DFT results

formula & case & method & remark & result \\
\hline
amorphous In-Ga-Zn oxide (In:Ga:Zn = 2:3:1) & In atom (bonded to 6 O at 2.08 to 2.37 Å), defect-free, quenched sample 6 & r²SCAN with semicore states & such values missed their lab check, which had only other elements; a learned potential made the glass & ¹¹⁵In quadrupole coupling C_Q (eQV_zz/h) -186 MHz \\
amorphous oxide of In and Zn in the atomic ratio 1:1 & In atom (bonded to 5 O; 3.71 Å from the defect) at an O vacancy (charge +2; the missing O was bonded to 1 In and 3 Zn; nearest metals In at 1.9 Å, Zn at 2.2 Å, Zn at 2.6 Å, Zn at 3.0 Å and Zn at 3.3 Å) & HSE06 on r²SCAN geometries & such values missed their lab check, which had only other elements; a learned potential made the glass; includes a lasting rearrangement of the glass & ¹¹⁵In quadrupole coupling C_Q (eQV_zz/h) 149 MHz \\
amorphous In-Ga-Zn oxide (In:Ga:Zn = 5:1:6) & In atom (bonded to 5 O; 3.48 Å from the defect) at interstitial H (charge -1; as a hydroxyl; nearest metals Zn at 2.3 Å, Zn at 2.6 Å, In at 2.7 Å, In at 2.9 Å and In at 2.9 Å) & r²SCAN & such values missed their lab check, which had only other elements; a learned potential made the glass; it may ionize in a larger cell; metals trap two of the electrons, and in HSE06 such forms are almost never as stable as charge +1; includes a lasting rearrangement of the glass & ¹¹⁵In quadrupole coupling C_Q (eQV_zz/h) 194 MHz; electric field gradient asymmetry parameter 0.35 \\
amorphous In-Ga-Zn oxide (In:Ga:Zn = 3:2:1) & In atom (bonded to 6 O; 3.44 Å from the defect) at an O vacancy holding two H (charge +2; as one H on metal and a hydroxyl; the missing O was bonded to 2 In and 1 Ga; nearest metals In at 2.0 Å, In at 2.1 Å, Ga at 2.8 Å, Ga at 3.0 Å and Ga at 3.4 Å) & LAK on r²SCAN geometries & such values missed their lab check, which had only other elements; a learned potential made the glass; the sign means little, as η is near 1 & ¹¹⁵In quadrupole coupling C_Q (eQV_zz/h) -283 MHz \\
amorphous oxide of In and Zn in the atomic ratio 5:1 & In atom (bonded to 5 O and 1 H; to 6 O without the defect; 1.89 Å from the defect) at interstitial H (charge -1; as H on metal; nearest metals In at 1.8 Å, In at 1.9 Å, In at 3.0 Å, In at 3.5 Å and Zn at 3.6 Å) & HSE06 on r²SCAN geometries & such values missed their lab check, which had only other elements; a learned potential made the glass; usually not the lowest form at this charge; the sign means little, as η is near 1 & ¹¹⁵In quadrupole coupling C_Q (eQV_zz/h) -214 MHz \\
amorphous In-Ga-Zn oxide (In:Ga:Zn = 3:1:1) & In atom (bonded to 5 O; 3.31 Å from the defect) at an O vacancy holding one H (charge +1; as H on metal; the missing O was bonded to 2 In, 1 Ga and 1 Zn; nearest metals Ga at 1.8 Å, Zn at 2.3 Å, In at 2.6 Å, In at 2.9 Å and In at 3.1 Å) & LAK on r²SCAN geometries & such values missed their lab check, which had only other elements; a learned potential made the glass; the sign means little, as η is near 1 & ¹¹⁵In quadrupole coupling C_Q (eQV_zz/h) 121 MHz \\
a-InGaZnO (In:Ga:Zn = 10:1:1) & In atom (bonded to 6 O; 2.84 Å from the defect) at interstitial H (charge +1; as a hydroxyl; nearest metals In at 2.4 Å, In at 2.6 Å, In at 2.7 Å, In at 2.8 Å and In at 3.1 Å) & r²SCAN & such values missed their lab check, which had only other elements; a learned potential made the glass & ¹¹⁵In quadrupole coupling C_Q (eQV_zz/h) 166 MHz; electric field gradient asymmetry parameter 0.46 \\
amorphous In-Ga oxide (In:Ga = 2:1) & In atom (bonded to 6 O; to 7 O without the defect; 2.64 Å from the defect) at an O vacancy holding one H (charge +1; as H on metal; the missing O was bonded to 4 In; nearest metals In at 2.0 Å, In at 2.2 Å, In at 2.3 Å, In at 2.6 Å and In at 3.6 Å) & HSE06 on r²SCAN geometries & such values missed their lab check, which had only other elements; a learned potential made the glass & ¹¹⁵In quadrupole coupling C_Q (eQV_zz/h) -251 MHz \\